Simulation summary

When the band of the rock of NH2 bonded to Si (mixed with the motion of the slab's own bonds; Si-N stretch of NH2 bonded to Si; the higher in wavenumber of 2 such; 5 modes per cell) at the reacting site before the step N-MoF5* + N2H4 → N-MoF4(NHNH2)* + HF (earlier: MoF6 binds at N-H and loses F as HF; one surface proton had also moved) on β-Si3N4(0001) with NH2 and NH coverages of 6.0 and 6.0 nm⁻² (1.5 nm² supercell) is calculated with r2SCAN+rVV10, the assigned motion's contribution to the vibrational band is 68 %.

We ran r2SCAN+rVV10 on the band of the bend of OH bonded to Si (mixed with the Si-O stretch of OH bonded to Si; one mode per cell) at the reacting site after the step O-MoCl4* + N2H4 → O-MoCl3(NHNH2)* + HCl (earlier: MoCl5 binds at O-H and loses Cl as HCl) on low-cristobalite SiO2(101) (single-silanol coverage: 4.9 nm⁻²) (1.6 nm² supercell) (remark: the product may have lower forms) and found that its assigned motion's contribution to the vibrational band is 67 %.

We ran r2SCAN+rVV10 on the band of the in-plane vibration of H bonded to three Mo (mixed with the up-and-down vibration of H bonded to three Mo; the higher in wavenumber of 2 such; one mode per cell) at the reacting site after the step Et* → CH2=CH2* + H* (earlier: Et is adsorbed alone) on adsorbate-free Mo(110) (1.1 nm² supercell) (remark: the product may have lower forms) and found that its assigned motion's contribution to the vibrational band is 79 %.

When the band of the symmetric stretch of H bonded to Ru and Si (mixed with the antisymmetric stretch of H bonded to Ru and Si; 2 modes per cell) at the reacting site after the step SiH3(NiPr2) → SiH3* + NiPr2* on bare Ru(0001) (1.0 nm² cell) is calculated with r2SCAN+rVV10 (remark: the product may have lower forms), the assigned motion's contribution to the vibrational band is 70 %.

We ran r2SCAN+rVV10 on the band of the rock of GeH3 bonded to Ge (2 modes per cell) at the reacting site after the step Ge2H6(g) → Ge2H5* + H* (at the two atoms of one dimer (bare Si and bare Si)) on Si(001)-(2×1):H surface (termination intact outside the sites involved) (2.4 nm² supercell) (remark: the product may have lower forms) and found that its assigned motion's contribution to the vibrational band is 67 %.